Simulation summary

DFT (PBEsol) predicts that orthorhombic ordered KCl0.6Br0.4 (Immm, #71) has a me* of 0.41 m₀.
GLLB-SC predicts that triclinic Zn4Sn2SiGeN8 (P1, #1) has a me* of 0.18 m₀.
SCAN predicts that orthorhombic Pb4Hf2TiSnO12 (Imm2, #44) has a me* of 0.33 m₀.
r2SCAN+D4 gives CdMgZn4Se6 (P3m1) a me* of 0.14 m₀.
WC predicts that ScInGa2O6 (R3) has a me* of 0.28 m₀.
PBEsol+D3 predicts that an isolated sheet of beta-gallium monosulfide (P6_3/mmc, #194) (1 layer) has a me* of 0.50 m₀.
DFT (PBE) gives rhombohedral NaLi3Sb2Nb2O12 (R3, #146) a me* of 0.70 m₀.
DFT (PBEsol) predicts that triclinic CsK3Se5S (P1, #1) has a me* of 0.57 m₀.